First-principles data

Formula; Symmetry; Case; Theory; Remark; Result
monoclinic Ge2SnTe4; C2/m, no. 12; (110)-oriented surface, 3.9 Å thick film; r2SCAN; doubtful; work function 4.67 eV
orthorhombic LaBa2O3; Immm, no. 71; (010)-oriented surface, 10.6 Å thick film; PBEsol; -; density of states within about 0.2 eV of the Fermi level 0.393 states/eV per atom
In2GaAl3As6; P3m1; Sn substituting for In (site 2 of 2), 1 in 8; r2SCAN+rVV10; doubtful: it includes the strain energy of another functional's geometry; substitution energy 1.28 eV
tetragonal InRu4Sc5; P4/mmm, no. 123; (110)-oriented surface, 9.1 Å thick film; r2SCAN; -; work function 4.02 eV
cubic Fr2Se; Fm-3m, no. 225; (110)-oriented surface, 14.9 Å thick film; HSE06; -; surface energy 0.17 J/m2
orthorhombic GaRhYCa; Amm2, no. 38; -; rVV10; -; density of states within about 0.4 eV of the Fermi level 0.704 states/eV per atom
Au5CuBi4; I4; (110) surface, 12.1 Å film; r2SCAN; -; density of states within about 0.2 eV of the Fermi level 0.472 states/eV per atom
orthorhombic GaCo3Hf3; Cmcm, no. 63; silicon-for-gallium substitution, 1 of 6 replaced; r2SCAN+SOC; doubtful: it includes the strain energy of another functional's geometry; substitution energy -0.49 eV
hexagonal Zn3Pt2Sc; P6/mmm, no. 191; neutral antisite scandium on the zinc sublattice, periodic cell with 36 atoms; PBEsol; -; density of states within about 0.4 eV of the Fermi level 0.477 states/eV per atom
LaPdZnGa2; I-4m2; (100) surface, 8.7 Å film; r2SCAN+SOC; doubtful: it includes the strain energy of another functional's geometry; surface energy 1.19 J/m2
hexagonal Mn6CaAs4; P-6m2, no. 187; neutral missing manganese atom (11-fold site), 33-atom cell, μi = μi(pure element); MACE-MPA-0 (machine-learned potential); not the ground state; defect formation energy 0.92 eV
Ba2Rh; P42/mnm; (110) surface, 10.1 Å film; HSE06; -; density of states within about 0.2 eV of the Fermi level 0.925 states/eV per atom